- AuHO [P$\bar{1}$]: rev-vdW-DF2 B$_0$ 49 GPa
- Bi$_4$Pd$_4$TiZrMg$_2$ [I$\bar{4}$]: SevenNet-l3i5 (machine-learned potential) B$_0$ 83 GPa